Computed values

zincblende SiC, yttrium on the silicon site, μi = μi(pure element) for every species by r2SCAN with HSE06 band edges (remark: not converged with the cell's size; not checked against measurements) -> formation energy with Fermi level in mid gap 4.46 eV, most stable charge with Fermi level in mid gap 0.00 e
monoclinic Al₇GaN₈ (Cm, No. 8), molybdenum on the aluminum site, chemically ordered alloy, 4b site, 4 N neighbors, mean bond length 1.89 Å by DD-RSH-CAM (remark: less sure for a partly filled d or f shell) -> transition level above valence band (0/-1) 4.89 eV, transition level below conduction band (0/-1) 1.09 eV, transition level above valence band (-1/-2) 5.64 eV, transition level below conduction band (-1/-2) 0.35 eV
hydrogenated amorphous carbon (a-C:H) with 36% H (modelled as C96H54), one HF molecule, at one cell's lowest site, centred 2.38 Å from the nearest atom of the undisturbed glass, closest contact H to C 2.12 Å, at rest by r2SCAN+rVV10 (remark: the glass is a bond-switching model) -> harmonic wavenumber of the guest with the glass held still (highest mode) 3400 cm-1, harmonic wavenumber of the guest with the glass held still (2nd highest mode) 700 cm-1, harmonic wavenumber of the guest with the glass held still (3rd highest mode) 500 cm-1, harmonic wavenumber of the guest with the glass held still (4th highest mode) 150 cm-1, harmonic wavenumber of the guest with the glass held still (5th highest mode) 130 cm-1, harmonic wavenumber of the guest with the glass held still (6th highest mode) 70 cm-1
amorphous Al2O3 between TiN(001) electrodes with 5.2 more O per nm², O atom (bonded to 4 Al at 1.82 to 2.14 Å; 4.6 Å from the defect's centre; 4.0 Å into the amorphous Al2O3 from the electrode's outer plane) at an O vacancy (1.9 Å into the amorphous Al2O3 from the electrode's outer plane) in a stack by LAK ΔSCF on r2SCAN geometries (remark: atoms' shifts narrowly missed their lab check; one small model of the interface; the stack has a lower, rebuilt form) -> core-level O 1s binding-energy shift (relative to the same atom without the defect) 1.13 eV
monoclinic ZrHfO₄ (Pc, No. 7), hydrogen–fluorine complex (Hᵢ–F_O), polar orthorhombic phase, Hf and Zr in alternate (001) planes, charge -1, spin 1/2, on the O site with 1 Hf and 2 Zr at a mean 2.11 Å, about C1 symmetry, nucleus: O with 2 Hf at 2.11 to 2.22 Å and 2 Zr at 2.15 to 2.27 Å, 2.15 Å from the atom with the most spin by DD-PBE0 on HSE06 geometries (remark: this charge is never the stable one) -> isotropic ¹⁷O hyperfine coupling a -1.08 MHz, axial ¹⁷O hyperfine coupling b (A∥ = a + 2b) -3.24 MHz, quadrupole coupling eQVzz/h of ¹⁷O -1.32 MHz, net spin on the atom (in its Voronoi cell) 0.044 electrons
Pt(MeCp)Me3 adsorbed on bare C54-TiSi2(001), molecularly adsorbed at 0.64 per nm² by r2SCAN+rVV10 (remark: partly dissociated, with a bond stretched by over 18%; the thin slab distorts; the surface is metastable, as it has a lower form; at best metastable, as a reacted form is lower in r2SCAN+rVV10) -> deformation energy of the surface 1.28 eV, deformation energy of the adsorbate 3.69 eV, interaction energy of the deformed adsorbate and surface -7.96 eV, nonlocal dispersion term of the adsorption energy -0.90 eV
bilayer of WSSe (Se-W-S from the bottom) on MoSSe (S-Mo-Se from the bottom) in AbA BcB stacking, site letters run upward, cations lowercase and anions uppercase, layers constrained to equal in-plane lattice constants by optB86b-vdW (remark: not checked against measurements) -> valence band maximum relative to the vacuum above -5.918 eV, conduction band minimum relative to the vacuum above -4.597 eV
wurtzite-type AlN(0001) layer contacted on both sides by grounded NiAl(110) electrodes, thickness = 8 cation planes, misfit strain applied to the CsCl-type NiAl electrodes, abrupt interfaces and a single domain assumed by RPBE on r2SCAN+rVV10 geometries (remark: the same calculation in r2SCAN+rVV10 missed its lab check; the electrode is strained by up to 6.0%; includes any change in the interface's bonding) -> change in the electron barrier on polarization switching (pointing away from the electrode minus toward it) -0.45 eV
CF₄ on amorphous Al₂O₃ with 7.2 OH/nm², molecularly adsorbed at 0.90 per nm² by ωB97M-V//r2SCAN+rVV10 (remark: not checked against measurements; one small patch, and a learned potential made the glass; the surface is metastable, as it has a lower form; a bond of the surface opens) -> adsorption energy (negative if bound) -0.39 eV
one niobium atom on a free-standing, defect-free graphene sheet by rev-vdW-DF2 on r2SCAN+rVV10 geometries (remark: not checked against measurements; assumes that the spin changes freely) -> barrier to pass through the sheet from where it lands 6.21 eV
wurtzite Ga0.75Sc0.25N with La on 4.17% of the cation sites, stress-free, one quasi-random Ga34Sc12La2N48 cell, uniform polarization reversal through the layered hexagonal structure by DFT-PBEsol (remark: not checked against measurements) -> switching barrier 241.6 meV per formula unit, energy of the reversed state relative to the start, with the dopants left in place 6.0 meV per formula unit, spontaneous polarization (half the charge switched along c) 117.2 μC/cm²
orthorhombic Al₃Ni₅ (Cmmm, No. 65), aluminum self-interstitial, displacing one nickel atom from its site, cell setting with b > a by LAK + defect scattering theory (remark: not checked against measurements; less reliable, as a host atom has left its site; may depend on the cell's size) -> residual resistivity in the dilute limit (averaged over directions) 51.8 μΩ cm per at.%
organosilicate glass (SiCOH) with 25% of the bridging O atoms replaced by CH₂ (Si₃₂C₁₆O₄₈H₃₂ supercell), reaction Si-C + H2O → Si-OH + H-C of one molecule with one Si-C bond, single typical site: bond length 1.86 Å, Si under attack with 2 O and 2 C neighbors, departing C with 2 H and 2 Si neighbors and angles to the bond of 108°, 110° and 118° by transition-state theory on r2SCAN+rVV10 (remark: not checked against measurements; the glass is a bond-switching model; may be several orders of magnitude too high; no tunnelling or back reaction) -> log10 of the rate constant in s⁻¹ (once the molecule is beside the bond, 25 °C) -28.5, log10 of the rate per bond in s⁻¹ (in equilibrium with the gas at 1 bar, 25 °C) -28.5
the gas-phase dissociation AlMe(OAc) → AlMe + OAc by PBE0-D3(BJ)//ωB97X-D3(BJ) (remark: not checked against measurements) -> bond dissociation energy at 0 K 4.14 eV
H₂O on AlN(10-10) capped by one F per surface Al and one H per surface N, molecularly adsorbed at 1.08 per nm² by RPBE-D3//r2SCAN+rVV10 (remark: not checked against measurements) -> adsorption energy (negative if bound) -0.58 eV
gaseous Hf(NEtMe)⁺, singlet, cation of: (ethylmethylamido)hafnium by r2SCAN-D4//ωB97X-D3(BJ) -> electronic energy of the triplet relative to the singlet 0.19 eV
elementary step *IrCl₃ + *SiCl₃ → *IrCl₂ + *SiCl₄ on the Si-terminated (011) surface of IrSi (b < a < c setting) by rev-vdW-DF2 (remark: this method missed its lab check; a bond is so stretched that an adsorbate may be little more than its pieces; the barrier may be far too high, as the path may not begin at the reactant's lowest pose; the path may not begin at the reactant's pose; further bonds break past the saddle) -> activation barrier from the separately adsorbed reactants 1.53 eV
tetragonal HfO₂, lead on the hafnium site by DD-RSH-CAM (remark: this charge state isn't settled) -> distance from the Pb atom to its nearest neighbour, O (charge -3) 2.41 Å, displacement of the Pb atom from the lattice site (charge -3) 0.05 Å
amorphous In-Ga oxide (In:Ga = 1:1), In atom (bonded to 6 O at 2.09 to 2.32 Å), defect-free, quenched sample 1 by DFT-r2SCAN (remark: such values missed their lab check, which had only other elements; a learned potential made the glass) -> quadrupole coupling C_Q of ¹¹⁵In 252 MHz, field-gradient asymmetry η 0.23
cubic Ir (Fm-3m, No. 225), under uniaxial compression along [100], all other stress components relaxed by RPBE -> true compressive stress (at 0.8% compressive strain) 3.52 GPa, true compressive stress (at 2% compressive strain) 9.01 GPa, true compressive stress (at 4% compressive strain) 18.4 GPa, true compressive stress (at 6% compressive strain) 27.7 GPa, true compressive stress (at 8% compressive strain) 36.3 GPa
gas-phase ligand-exchange reaction Si(OCH₃)₄ + AlH₃ → SiH(OCH₃)₃ + AlH₂(CH₃O) by ωB97M-V//ωB97X-D3(BJ) -> Eckart tunneling factor at the highest transition state (100 °C) 1, Eckart tunneling factor at the highest transition state (200 °C) 1, Eckart tunneling factor at the highest transition state (300 °C) 1, Eckart tunneling factor at the highest transition state (400 °C) 1
zinc- and tin-codoped wurtzite AlN, with 8.33% and 8.33% of cation sites occupied, respectively, relaxed lattice parameters and positions (zero stress), one Al₄₀Zn₄Sn₄N₄₈ SQS, no configurational averaging by DFT (LDA) (remark: the same calculation in r2SCAN+rVV10 missed its lab check) -> electromechanical coupling kt² 8.0 %
water molecule taken up intact or as two OH groups by an amorphous oxide of indium, gallium and zinc in the atomic ratio 2:3:1, charge 0, as two hydroxyls, with O bonded to Ga at 2.03 Å, In at 2.29 Å, In at 2.57 Å, and O bonded to Zn at 2.08 Å, In at 2.16 Å, Ga at 2.28 Å by DFT-r2SCAN (remark: a learned potential made the glass) -> highest harmonic wavenumber of the defect's atoms, with the host held 3462 cm-1, mean Bader charge of that O -1.28 e
reactant-side complex on the gas-phase abstraction pathway from Pt(CH₃)₂(CO)₂ + H to Pt(CH₂)(CH₃)(CO)₂ + H₂, total electron spin 1/2 by ωB97X-D3(BJ) -> C-H distance (bond that the reaction breaks) 1.10 Å, C-H Mayer bond order (bond that the reaction breaks) 0.96, H-H distance (bond that the reaction forms) 3.24 Å, H-H Mayer bond order (bond that the reaction forms) 0.00
gas-phase dissociative ionization e⁻ + SiMe3(OH) → SiMe2(OH)⁺ + CH3 + 2 e⁻ by B2GP-PLYP-D3(BJ)//ωB97X-D3(BJ) (remark: not checked against measurements) -> thermochemical threshold energy at 0 K 10.00 eV
reaction RhCl(PF₃)₂* + Si* → Rh(PF₃)₂* + SiCl* on the Rh(211) surface by harmonic transition-state theory on rev-vdW-DF2 (remark: this method missed its lab check on barriers; the barrier may be far too high, as the path may not begin at the reactant's lowest pose; only an estimate, as no saddle converged; further bonds break past the saddle) -> log10 of the backward rate constant in s⁻¹ (300 °C, per site at unit coverages) 0.5
[Sn(C₃H₂O₄)(H₂O)₂] in water, seesaw, singlet, ligand bound by 2 carboxyl O; ligand, in any protonation state: malonate by B3LYP-D4/C-PCM with 12 explicit outer waters -> mean bond length from Sn to the ligand's carboxyl O 2.231 Å, mean bond length from Sn to water 2.447 Å, number of hydrogen bonds donated to the outer waters 4, number of hydrogen bonds accepted from the outer waters 5
the gas-phase dissociative electron attachment e⁻ + ZnHI → ZnH + I⁻ by r2SCAN-D4//ωB97X-D3(BJ) (remark: not checked against measurements) -> thermochemical threshold energy at 0 K 0.39 eV
gaseous ZnEt(OiPr), name: ethyl(isopropoxo)zinc by ωB97X-D3(BJ) -> Zn-C distance (center to ligand) 1.936 Å, Zn-O distance 1.783 Å, C-Zn-O angle 176 degrees
orthorhombic RhSi (Pnma, No. 62), random distribution of rhodium vacancies, 6% of Rh sites, equivalent to 3.0 per 100 total lattice sites by r2SCAN on PBEsol geometries -> rough share of the projected density of states at the Fermi level (on Si) 10 %, rough share of the projected density of states at the Fermi level (on Rh) 90 %
amorphous In-Ga-Zn oxide (In:Ga:Zn = 1:3:6), O atom (bonded to 2 In, 1 Ga and 1 Zn at 1.87 to 2.50 Å), defect-free, quenched sample 4 by r2SCAN with semicore states (remark: such values missed their lab check; a learned potential made the glass) -> quadrupole coupling C_Q of ¹⁷O -3.54 MHz
near-interfacial V_O defect containing 2 added H atoms, a-HfO₂ on a-In₂O₃, 2.0 Å deep in a-HfO₂, measured from interface 1 by DFT-HSE06 (remark: one site in one model; a lower structure may be missing; the passivant doesn't stay bonded at the defect; not checked against measurements) -> binding energy (positive if bound) relative to 2 free H atoms (Fermi level at the VBM of amorphous In2O3) 11.19 eV, binding energy (positive if bound) relative to 2 free H atoms (Fermi level at mid-gap of amorphous In2O3) 9.15 eV, binding energy (positive if bound) relative to 2 free H atoms (Fermi level at the CBM of amorphous In2O3) 7.11 eV